DFT results

| compound | case | method | remark | net Mo GPC at 300 °C [atoms/nm²] | net Si GPC at 300 °C [atoms/nm²] | net Mo GPC at 400 °C [atoms/nm²] | net Si GPC at 400 °C [atoms/nm²] |
|---|---|---|---|---|---|---|---|
| thermal atomic layer deposition of Mo3Si from Mo(C6H6)2, followed by SiHCl3 and then H2, on the Si-terminated Mo3Si(110) surface | doses: 10 Pa for 2 s then 100 Pa for 10 s then 100 Pa for 10 s, with 5 s purges | a mean-field microkinetic model on r2SCAN+rVV10//rev-vdW-DF2 (worse than guessing on published processes) | this model missed its lab check; the model has no sink for the precursor's carbon, so any that stays limits growth; some by-products' volatility is assumed; self-limited growth, off the film's composition, with solid C favoured | 0.51 | 1.0 | 1.4 | 2.8 |